{"formula": "Ba2LuGaAu2Te6", "sg": "C2/m", "xc": "PET-OMat-S (machine-learned potential)", "bulk modulus [GPa]": 33}
{"formula": "TiRh4Zn2Ge", "sg": "P4/mmm", "xc": "GGA-PBEsol", "bulk modulus [GPa]": 218}
{"formula": "ordered ScSi1.5Ge0.5", "sg": "Pm", "xc": "PET-OMat-S (machine-learned potential)", "bulk modulus [GPa]": 86}
{"formula": "MnNi5", "sg": "Cmmm", "xc": "MEAM (force field)", "bulk modulus [GPa]": 181}